| Compound | Space group | System | Functional | Mixing energy [meV/atom] | Interaction parameter Ω [eV per shared site] | Calculated density [g/cc] | Excess volume over the linear Vegard interpolation between end members [%] |
|---|---|---|---|---|---|---|---|
| Y2O2.938Se0.062 | Ia-3 | random alloy | r2SCAN meta-GGA | 26.4 | 2.154 | 5.04 | -0.1 |
| Cu2Zn0.25Mg0.75SiS4 | Pmn21 | random alloy | r2SCAN meta-GGA | 0.8 | 0.034 | 3.58 | 0.0 |
| Cd0.891Zn0.109S | F-43m, No. 216 | statistically disordered mixed crystal | r2SCAN meta-GGA | 5.4 | 0.112 | 4.69 | -0.2 |
| Hf0.259Ti0.741Se2 | P-3m1 | random alloy | r2SCAN+rVV10 | 10.3 | 0.161 | 5.79 | 0.3 |
| Y0.75La0.25NbO4 | C2/c, No. 15 | statistically disordered mixed crystal | r2SCAN meta-GGA | 8.0 | 0.254 | 5.62 | 0.0 |
| Rh0.75Pt0.25 | Fm-3m, No. 225 | statistically disordered mixed crystal | r2SCAN meta-GGA | -16.4 | -0.088 | 14.83 | 0.0 |
| Cd0.75Zn0.25TiO3 | R-3, No. 148 | statistically disordered mixed crystal | r2SCAN meta-GGA | 10.1 | 0.269 | 5.70 | 0.2 |
| YLaO3 | Ia-3, No. 206 | statistically disordered mixed crystal | r2SCAN meta-GGA | 25.1 | 0.251 | 5.52 | -0.1 |